{"compound": "GaN, doped with 10^16.65 cm⁻³ Mg, grown at 1050 °C with anion share 0", "method": "VASP (PBEsol)", "EF(300 K) [eV]": 0.272, "acceptor level above the valence band maximum [eV]": 0.218}
{"compound": "N-doped GeO2 (10^18 cm⁻³) grown at 1100 °C with an anion share of 0.3", "method": "Our DFT code (r²SCAN)", "EF(300 K) [eV]": 1.20, "log10 of the compensating charge concentration in cm⁻³": 14.67, "log10 concentration at the solubility limit (at./cm³)": 15.82, "thermodynamic supersaturation [eV]": 0.612}
{"compound": "ZnO grown in a hydrogen ambient (10^0 bar, 1000 °C, anion share 0.8) with N at a doping level of 10^15.3 cm⁻³ and given a post-growth anneal at 900 °C", "method": "Our DFT code (r²SCAN)", "remark": "hydrogen from H2 or its compound with the anion, whichever gives it the lower chemical potential", "EF(300 K) [eV]": 0.987, "acceptor level above the valence band maximum [eV]": 0.627, "thermodynamic supersaturation [eV]": 1.20}
{"compound": "AlN grown in a hydrogen ambient (10^0 bar, 1250 °C, anion share 1) with Mg at a doping level of 10^16.2 cm⁻³ and given a post-growth anneal at 1250 °C", "method": "Our DFT code (r²SCAN)", "remark": "hydrogen from H2 or its compound with the anion, whichever gives it the lower chemical potential", "EF(300 K) [eV]": 0.275, "acceptor level above the valence band maximum [eV]": 0.309, "thermodynamic supersaturation [eV]": -1.63}